UNi4Si (space group Cmmm), no spin by r²SCAN → crystal density 10.66 g/cc, E_coh per atom 5.20 eV atom⁻¹, total density of states (TDOS) at EF 0.999 per eV per atom
Sr2TaMoO6 (space group Fm-3m) by r²SCAN → crystal density 6.93 g/cc, E_coh per atom 6.39 eV atom⁻¹